Calculated properties

gas-phase reaction MoCl5 + Si(NH2)(OSiH3)3 → Mo(NH2)Cl4 + SiCl(OSiH3)3, second reactant: a molecular model of an amino group on oxide; surface modeled: silicon oxynitride / ωB97M-V//ωB97X-D3(BJ) (remark: not checked against measurements) / reaction Gibbs free energy (T = 300 °C, p = 1 bar) -49.6 kJ/mol / reaction Gibbs free energy (T = 400 °C, p = 1 bar) -47.9 kJ/mol